## PdBaO₂ (No. 63)
r2SCAN+rVV10 results
volume: 17.3 Å³ per atom

## AuMn₂KAs₂ (No. 107)
HSE06 results
theoretical least direct gap: 1.28 eV

## argutite (GeO₂)
r²SCAN results
density: 6.22 g/cm³
energy above competing phases: -472 meV/atom
cohesive energy: 5.00 eV/atom
experiment: density = 6.239 g/cm³ (tetragonal, 298 K), cohesive energy = 340.9 kcal/mol (rutile)

## AgReO4 (I41/a)
r2SCAN+rVV10 results
density: 7.36 g/cm³
energy above competing phases: -151 meV/atom
cohesive energy: 5.19 eV/atom
experiment: density = 6.933 g/cm³

## HgCuBiSe₃ (No. 7)
r2SCAN+rVV10 results
formation energy: -0.27 eV per atom

## LiGe₂N₃ (No. 44)
r2SCAN+rVV10 results
density: 4.94 g/cm³
cohesive energy: 4.50 eV/atom

## KYSiS4 (P21)
r²SCAN results
formation energy: -1.65 eV per atom

## Hg₃Li (No. 194)
r²SCAN results
width of the clear window above the lowest plasmon: 0.00 eV
width of the hyperbolic range of photon energy: 0.00 eV
lightness L*: 90

## CuLiSb (No. 129)
r²SCAN results
width of the clear window above the lowest plasmon: 0.25 eV
width of the hyperbolic range of photon energy: 0.00 eV
chroma C*: 48
lightness L*: 73
redness a*: 27
yellowness b*: 40

## SnIn₂Ca (No. 123)
PBEsol results
volume: 25.2 Å³ per atom

## CrCuF₆ (No. 2)
HSE06 results
formation energy: -2.31 eV per atom

## Pd₄Mg₃As₄ (No. 215)
r²SCAN results
formation energy: -0.45 eV per atom

## Na₂S₂O₈ (No. 2)
r2SCAN, of the electrons alone, at long wavelengths results
refractive index: 1.506
birefringence: 0.127

## InHgMg₄ (No. 38)
r²SCAN results
energy above competing phases: 42 meV/atom
states at Fermi level: 0.37 per eV per atom

## OsScLu₂C₄ (No. 71)
BEEF-vdW results
density: 10.40 g/cm³
states at Fermi level: 0.35 per eV per atom

## Au₂KAs (No. 129)
HSE06 with spin-orbit coupling results
excess of the least direct gap over the band gap by HSE06 with spin-orbit coupling: 0.05 eV
narrowing of HSE06's band gap by spin-orbit coupling: 0.13 eV

## Sn₄Sr (No. 63)
r2SCAN, for the best-conducting or the mean polarisation results
energy of the lowest plasmon for the best-conducting or the mean polarisation: 13.34 eV

## alpha-quartz SiO₂
r²SCAN results
mean electron effective mass: 0.50 electron masses
experiment: SiO2 (amorphous): electron mass = 0.5 m_e (film, tunnelling effective mass, thermally grown thin oxide, Fowler-Nordheim tunnelling)

## TiLaSbO₆ (No. 149)
DD-r2SCANH with spin-orbit coupling results
excess of the least direct gap over the band gap by DD-r2SCANH: 0.14 eV

## In₂P₂S₆ (No. 146)
r2SCAN+rVV10 results
formation energy: -0.41 eV per atom

## Ga₄MgN₄ (No. 160)
r²SCAN results
mean electron effective mass: 0.19 electron masses

## K2UZrO6 (Fm-3m)
PBEsol results
density: 5.74 g/cm³

## MgSr₂O₂Cl₂ (No. 139)
r2SCAN+rVV10 results
net magnetic moment: 0.00 μB per atom

## CaMgPO₄F (No. 15)
r2SCAN, of the electrons alone, at long wavelengths results
refractive index: 1.619
birefringence: 0.032
experiment: refractive index = 1.594 (isokite, at 589 nm, monoclinic)

## HgZnS2 (Pmc21)
an optimally tuned hybrid (PBE-based, with a spin-orbit correction) results
theoretical excess of the least direct gap over the band gap, by the optimally tuned hybrid: 0.00 eV

## AgSbO3 (R-3c)
r²SCAN results
net magnetic moment: 0.00 μB per atom

## HfMnAg₂S₄ (No. 6)
r2SCAN+rVV10 results
largest atomic moment: 4.25 μB
magnetisation: 0.00 T
lead of parallel spins over the best other order: -19 meV per magnetic atom

## RbZrCl5 (C2/m)
r2SCAN+rVV10 results
formation energy: -2.24 eV per atom

## Zn₂Cd₃Hg₂Mg (No. 38), wavelength: 450, thickness: 10
r2SCAN, from the optical spectrum results
plasma energy of the free electrons: 7.39 eV

## Na₆Nb₃SbO₂₈P₆ (No. 1)
r²SCAN results
volume: 12.7 Å³ per atom

## alpha-SnSe (Pnma)
r2SCAN with independent particles and G0W0's gap, at long wavelengths results
long-wave birefringence by independent particles: 0.484
long-wave refractive index by independent particles: 4.20
experiment: refractive index = 3.8 (at 589 nm)

## BeTc₂B (No. 38)
r²SCAN results
net magnetic moment: 0.00 μB per atom